Within vdW-DF-cx, trigonal Hf2TiSe6 (P-3m1, No. 164) (lattice parameters set to Hf2TiS6 values) is found to have a theoretical E_gap of 0.00 eV.

Within HSE06, Li10N3Br (P-6m2) is found to have a theoretical E_gap of 2.53 eV.